DFT results

hydroxylated (101) face of α-cristobalite SiO2 with 4.9 OH nm⁻² present as single silanols, band of the Si-O stretch of OH bonded to Si (mixed with the motion of the slab's own bonds; 3 modes per cell) at the reacting site after the step O-H* + HfBr4 → O-HfBr3* + HBr, lateral cell size 1.6 nm² | DFT-PBEsol (remark: the product may have lower forms) | mean bond length ⟨r⟩ of the stretching bonds 1.630 Å
β-Si3N4(0001) with 6.0 NH2 and 6.0 NH per nm², band of the C-C stretch of CH2 bonded to C and Si (mixed with the rock of CH3 bonded to C; the higher in wavenumber of 2 such; one mode per cell) at the reacting site after the step N-H* + Si(nPr)(OMe)3 → N-Si(nPr)(OMe)2* + MeOH, 1.5 nm² cell | rev-vdW-DF2 (remark: the product may have lower forms) | mean bond length ⟨r⟩ of the stretching bonds 1.535 Å
hydroxyl-covered (0001) face of alpha-Al2O3 with 15.3 bridged OH groups/nm², band of the antisymmetric Hf-O stretch of O bonded to two Al and Hf (mixed with the skeletal bend at Al bonded to six O; the higher in wavenumber of 2 such; one mode per cell) at the reacting site after the step O-H* + (O)2HfCl2* → (O)3HfCl* + HCl (earlier: HfCl4 binds at O-H and loses Cl as HCl, then the grafted group loses Cl as HCl to another O-H), lateral cell size 1.4 nm² | rev-vdW-DF2 (remark: the product may have lower forms) | mean bond length ⟨r⟩ of the stretching bonds 1.920 Å
hydroxylated (-111)-oriented monoclinic HfO2 surface with 2.3 × 10¹⁴ terminal and 2.3 × 10¹⁴ bridging OH per cm², band of the Hf-O stretch of OH bonded to Hf and Zr (one mode per cell) at the reacting site after the step O-H* + ZrCl4 → O-ZrCl3* + HCl, lateral cell size 1.3 nm² | DFT-PBEsol (remark: the product may have lower forms) | mean bond length ⟨r⟩ of the stretching bonds 2.140 Å
hydroxylated (-111) surface of monoclinic ZrO2 with 4.5 bridging OH groups per nm², band of the O-H stretch of weakly hydrogen-bonded OH bonded to Zr (one mode per cell) at the reacting site after the step O-HfCl3* + H2O → O-HfCl2(OH)* + HCl (earlier: HfCl4 binds at O-H and loses Cl as HCl), lateral cell size 1.3 nm² | DFT-PBEsol (remark: the product may have lower forms) | mean bond length ⟨r⟩ of the stretching bonds 0.976 Å
bare Mo(110), band of the symmetric C-H stretch of CH3 bonded to three Mo (one mode per cell) at the reacting site after the step AlMe2(OiPr) → AlMe(OiPr)* + Me*, 1.1 nm² cell | rev-vdW-DF2 (remark: the product may have lower forms) | mean bond length ⟨r⟩ of the stretching bonds 1.131 Å
GaN(10-10), with one NH2 on each top Ga and one H on each top N, band of the symmetric N-H stretch of weakly hydrogen-bonded NH2 bonded to Ga and Hf (one mode per cell) at the reacting site after the step N-H* + HfCl4 → N-HfCl3* + HCl, 1.0 nm² cell | rev-vdW-DF2 (remark: the product may have lower forms) | mean bond length ⟨r⟩ of the stretching bonds 1.030 Å
bare Ru(0001), band of the symmetric Ru-C stretch of C bonded to two C and three Ru (mixed with the Ru-C stretch of CH bonded to two C and Ru; one mode per cell) at the reacting site after the step C5H5* → C5H4* + H* (earlier: Cp is adsorbed alone), 1.0 nm² cell | DFT-PBEsol (remark: the product may have lower forms) | mean bond length ⟨r⟩ of the stretching bonds 2.230 Å
germanium (100)-(2×1) surface with one OH group and one hydrogen atom per dimer and the groups lined up on one side of the row, band of the Ge-O stretch of OH bonded to Ge (4 modes per cell) at the reacting site before the step O-H* + HfCl4 → O-HfCl3* + HCl, lateral cell size 1.3 nm² | DFT-PBEsol | mean bond length ⟨r⟩ of the stretching bonds 1.818 Å
W(110) (clean), band of the Mo-Cl stretch of Cl bonded to Mo and W (mixed with the Mo-Cl stretch of Cl bonded to Mo and two W; one mode per cell) at the reacting site before the step MoCl3* → MoCl2* + Cl* (earlier: MoCl5 dissociates at its bond to Cl, then the fragment gives Cl to the face), lateral cell size 1.1 nm² | r2SCAN+rVV10 (remark: one Cl had left the Mo atom beforehand, which the equation doesn't show) | mean bond length ⟨r⟩ of the stretching bonds 2.413 Å | interatomic force constant along the bond axis, from the Cartesian Hessian 6.2 eV/Å² | participation of the named motion in the band 49 %
H2S-covered zinc-blende ZnS(110) (one molecule per topmost Zn, degree of dissociation into SH and H equal to 1/3), band of the S-H stretch of weakly hydrogen-bonded SH bonded to three Zn (one mode per cell) at the reacting site before the step S-H* + HfCl4 → S-HfCl3* + HCl, lateral cell size 1.2 nm² | r2SCAN+rVV10 | mean bond length ⟨r⟩ of the stretching bonds 1.351 Å | interatomic force constant along the bond axis, from the Cartesian Hessian 23.2 eV/Å² | hydrogen-bonded H···S separation 2.73 Å
otherwise H-terminated Si(110), band of the antisymmetric Si-H stretch of SiH3 bonded to Ge (one mode per cell) at the reacting site after the step Si2H6(g) → SiH3* + SiH3* (at two bonded surface atoms (bare Si and bare Ge)), lateral cell size 1.3 nm² | rev-vdW-DF2 (remark: the product may have lower forms) | mean bond length ⟨r⟩ of the stretching bonds 1.498 Å